DFT results

InSb₂Se, neutral Se(In) in a sheet, 36 atoms per supercell, pure elements as reference / TM (remark: doubtful: it includes the strain energy of another functional's geometry) / formation energy 1.70 eV
Ti₃Ni₃Ge₂Si [P6̄2m], neutral Si(Ge), 27 atoms per supercell, pure elements as reference / DFT-HSE06 (remark: doubtful: it includes the strain energy of another functional's geometry) / formation energy -0.42 eV
Sc₂Pt₃CuSi₄ [P4̄m2], neutral Pt(Sc), 40 atoms per supercell, pure elements as reference / PET-OMat-S (machine-learned potential) / formation energy 2.62 eV
Sc₂Co₃Al [R3̄m], neutral V(Al), 24 atoms per supercell, pure elements as reference / DFT-r2SCAN (remark: doubtful: the cells may be in different spin or electronic states, so their differences needn't come from the stated change) / formation energy 1.22 eV
Ga7AlN6P2 [P3m1], neutral P vacancy (next to 4 Ga), 48-atom cell, from the pure elements / PET-OMAD-S (machine-learned potential) / formation energy -0.92 eV
Na₂HgBr₄ [Cmmm], neutral V(Br) (4-fold site), 28 atoms per supercell, pure elements as reference / MACE-MPA-0 (machine-learned potential) / formation energy 1.51 eV
In₃Se₄, neutral V(Se) (6-fold site) in a sheet, In-rich limit, 28-atom supercell / SCAN+rVV10 (remark: doubtful: it includes the strain energy of another functional's geometry) / formation energy 1.11 eV
YGa₄Al [Pmma], neutral V(Ga) (next to 4 Al, 6 Ga and 2 Y), 48 atoms per supercell, pure elements as reference / DFT-r2SCAN (remark: doubtful: it includes the strain energy of another functional's geometry) / formation energy 0.07 eV